According to WC, CdMg2ZnSe4 in P-42m has an energy of formation of -0.92 eV per atom.

At the HSE06@PBE level, a (010)-oriented surface of Au2S3 (gold(III) sulfide) in Fdd2 (10.8 Å film) (remark: doubtful: the step to a band edge, which was taken from another method's bands, may not hold here) shows a computed smallest direct gap of 1.053 eV.

At the DFT (PBE) level, the (100) surface of PtNiGeSi in Pmn21 (7.1 Å film) (remark: doubtful: it includes the strain energy of another functional's geometry) shows a surface energy of 1.42 J/m².

According to RPBE, a Ga3As2Sb(11-20) slab in P3m1 (8.3 Å film) has an ionization potential of 4.62 eV.

According to DFT (r2SCAN), a P(Sb) center in aurostibite (gold diantimonide) (1 in 16) has a substitution energy of 0.54 eV.

At the PBE+D3(BJ) level, ordered Bi4Te2.5Se0.5 in P2/m shows an energy of mixing from Bi4Te3 and Bi4Se3 in the R-3m structure of -0.571 meV/atom.

Measurements on bulk SnSe2 (CdI2 type, P-3m1) find a smallest direct gap of 1.62 eV (single crystal, 300 K, forbidden direct transitions, optical absorption edge). At the HSE06@PBE level, a (001)-oriented surface of SnSe2 (tin diselenide) in Fd-3m (11.1 Å film) shows a computed smallest direct gap of 0.887 eV.

According to SevenNet-0+D3(BJ) (machine-learned potential), CsRbGa2S4 in C2 has a shear modulus (Hill average) of 6.85 GPa and a Young's modulus (Hill average) of 18.20 GPa.

At the DFT (PBEsol) level, a V(Ga)^{0} center in GaBP2 in R3m (28-atom cell) shows a mean outward shift of the defect site's first shell of neighbours of -0.326 Å and a largest shift of a host atom of 0.449 Å.

At the DFT-LDA level, a P(S) center (next to 1 Sn and 2 Zr) in ZrSnS4 in P2/m (1 in 16) (remark: doubtful: it includes the strain energy of another functional's geometry) shows a substitution energy of 1.61 eV.

According to DFT (PBEsol), WReO6 in Pmma has a lattice constant a of 5.333 Å, a lattice constant b of 3.773 Å and a lattice constant c of 10.67 Å.

At the DFT (PBE) level, HfZr3CN3 in Amm2 shows a mean distance from C to its 6 nearest neighbours of 2.292 Å.